First-principles data

r2SCAN-D4//ωB97X-D3(BJ) run on gas-phase dissociative ionization e⁻ + SiHMe(OEt)2 → SiHMe(OEt) + OEt⁺ (rearranged) + 2 e⁻ (remark: not checked against measurements) finished: thermochemical threshold E_th(0 K) = 11.17 eV